Simulation summary

## LiFeAl2O6 (C2/m), (010) surface, 12.6 Å film
PBEsol results
remark: not the ground state
electron affinity χ: 5.74 eV

## monoclinic ordered GeSe$_{0.25}$Te$_{0.75}$ (P2/c, No. 13), (110) face, 10.4-Å-thick slab
BEEF-vdW results
remark: doubtful: the cells may differ in a second way, such as a distortion that only some of them made, so their differences needn't come from the stated change
electron affinity χ: 3.82 eV

## monoclinic BaFeN$_3$ (C2/m, No. 12), (010) face, 4.4-Å-thick slab
HSE06 results
remark: doubtful
electron affinity χ: 2.55 eV

## orthorhombic CsAc$_2$F$_7$ (Cmmm, No. 65), (100) face, 3.9-Å-thick slab
r²SCAN results
electron affinity χ: 1.90 eV